Computed values

gas-phase reaction Ga(nPr)Cl2 → GaCl2 + nPr by a collision-limit estimate on CCSD(T)//PBE0-D3(BJ) (remark: not checked against measurements) → maximum possible log10 k∞ at 200 °C, k∞ in s⁻¹ -14.7, maximum possible log10 k∞ at 300 °C, k∞ in s⁻¹ -8.7, maximum possible log10 k∞ at 400 °C, k∞ in s⁻¹ -4.5
gas-phase reaction Zr(NMe2)3(NEtMe) → Zr(NMe2)3 + NEtMe by a collision-limit estimate on r2SCAN-D4//PBE0-D3(BJ) (remark: not checked against measurements) → maximum possible log10 k∞ at 200 °C, k∞ in s⁻¹ -17.9, maximum possible log10 k∞ at 300 °C, k∞ in s⁻¹ -11.4, maximum possible log10 k∞ at 400 °C, k∞ in s⁻¹ -6.8
gas-phase reaction BMeF2 → BF2 + Me by a collision-limit estimate on r2SCAN-D4//PBE0-D3(BJ) (remark: not checked against measurements) → maximum possible log10 k∞ at 200 °C, k∞ in s⁻¹ -29.2, maximum possible log10 k∞ at 300 °C, k∞ in s⁻¹ -20.9, maximum possible log10 k∞ at 400 °C, k∞ in s⁻¹ -15.1
the gas-phase reaction LaCp2Et → LaCp2 + Et by a collision-limit estimate on PBE0-D3(BJ) (remark: not checked against measurements) → maximum possible log10 k∞ at 200 °C, k∞ in s⁻¹ -8.9, maximum possible log10 k∞ at 300 °C, k∞ in s⁻¹ -4.3, maximum possible log10 k∞ at 400 °C, k∞ in s⁻¹ -1.0
gas-phase reaction ZnH → Zn + H by a collision-limit estimate on ωB97M(2)//PBE0-D3(BJ) (remark: not checked against measurements) → maximum possible log10 k∞ at 200 °C, k∞ in s⁻¹ 4.3, maximum possible log10 k∞ at 300 °C, k∞ in s⁻¹ 6.0, maximum possible log10 k∞ at 400 °C, k∞ in s⁻¹ 7.3
gas-phase reaction NbCl4(NH2) → NbCl4 + NH2 by a collision-limit estimate on ωB97M-V//PBE0-D3(BJ) (remark: not checked against measurements) → maximum possible log10 k∞ at 200 °C, k∞ in s⁻¹ -10.9, maximum possible log10 k∞ at 300 °C, k∞ in s⁻¹ -5.8, maximum possible log10 k∞ at 400 °C, k∞ in s⁻¹ -2.3
gas-phase reaction MoO2 → MoO + O by a collision-limit estimate on ωB97M(2)//PBE0-D3(BJ) (remark: not checked against measurements) → maximum possible log10 k∞ at 200 °C, k∞ in s⁻¹ -54.4, maximum possible log10 k∞ at 300 °C, k∞ in s⁻¹ -41.9, maximum possible log10 k∞ at 400 °C, k∞ in s⁻¹ -33.2
gas-phase reaction GaCl(OiPr)2 → GaCl(OiPr) + OiPr by a collision-limit estimate on CCSD(T)//PBE0-D3(BJ) (remark: not checked against measurements) → maximum possible log10 k∞ at 200 °C, k∞ in s⁻¹ -22.6, maximum possible log10 k∞ at 300 °C, k∞ in s⁻¹ -15.2, maximum possible log10 k∞ at 400 °C, k∞ in s⁻¹ -9.9
gas-phase reaction Ba(iPrCp)2 → Ba(iPrCp) + iPrCp by a collision-limit estimate on ωB97M(2)//PBE0-D3(BJ) (remark: not checked against measurements) → maximum possible log10 k∞ at 200 °C, k∞ in s⁻¹ -20.4, maximum possible log10 k∞ at 300 °C, k∞ in s⁻¹ -13.1, maximum possible log10 k∞ at 400 °C, k∞ in s⁻¹ -8.0
gas-phase reaction InMe2(SH) → InMe2 + SH by a collision-limit estimate on r2SCAN-D4//PBE0-D3(BJ) (remark: not checked against measurements) → maximum possible log10 k∞ at 200 °C, k∞ in s⁻¹ -18.4, maximum possible log10 k∞ at 300 °C, k∞ in s⁻¹ -12.1, maximum possible log10 k∞ at 400 °C, k∞ in s⁻¹ -7.7
the gas-phase reaction ZrCl3(NCO) → ZrCl3 + NCO by a collision-limit estimate on r2SCAN-D4//PBE0-D3(BJ) (remark: not checked against measurements) → maximum possible log10 k∞ at 200 °C, k∞ in s⁻¹ -34.6, maximum possible log10 k∞ at 300 °C, k∞ in s⁻¹ -25.3, maximum possible log10 k∞ at 400 °C, k∞ in s⁻¹ -18.9
the gas-phase reaction RhCp(cod) → Rh(cod) + Cp, cod: 1,5-cyclooctadiene by a collision-limit estimate on ωB97M-V//PBE0-D3(BJ) (remark: not checked against measurements; unsure, as CCSD(T) disagrees) → maximum possible log10 k∞ at 200 °C, k∞ in s⁻¹ -22.3, maximum possible log10 k∞ at 300 °C, k∞ in s⁻¹ -14.8, maximum possible log10 k∞ at 400 °C, k∞ in s⁻¹ -9.6
gas-phase reaction RhCp(CO)(SMe2) → RhCp(CO) + Me2S by a collision-limit estimate on ωB97M(2)//PBE0-D3(BJ) (remark: not checked against measurements; a ground state's spin is unsure) → maximum possible log10 k∞ at 200 °C, k∞ in s⁻¹ -1.5, maximum possible log10 k∞ at 300 °C, k∞ in s⁻¹ 2.1, maximum possible log10 k∞ at 400 °C, k∞ in s⁻¹ 4.6
gas-phase reaction BiHCl2 → BiCl2 + H by a collision-limit estimate on PBE0-D3(BJ) (remark: not checked against measurements) → maximum possible log10 k∞ at 200 °C, k∞ in s⁻¹ -7.4, maximum possible log10 k∞ at 300 °C, k∞ in s⁻¹ -3.3, maximum possible log10 k∞ at 400 °C, k∞ in s⁻¹ -0.4
gas-phase reaction Mo(CO)5(thf) → Mo(CO)4(thf) + CO, thf: tetrahydrofuran by a collision-limit estimate on ωB97M(2)//PBE0-D3(BJ) (remark: not checked against measurements) → maximum possible log10 k∞ at 200 °C, k∞ in s⁻¹ 2.4, maximum possible log10 k∞ at 300 °C, k∞ in s⁻¹ 5.2, maximum possible log10 k∞ at 400 °C, k∞ in s⁻¹ 7.1
gas-phase reaction BCpMe2 → BMe2 + Cp by a collision-limit estimate on ωB97M-V//PBE0-D3(BJ) (remark: not checked against measurements) → maximum possible log10 k∞ at 200 °C, k∞ in s⁻¹ -20.1, maximum possible log10 k∞ at 300 °C, k∞ in s⁻¹ -13.1, maximum possible log10 k∞ at 400 °C, k∞ in s⁻¹ -8.2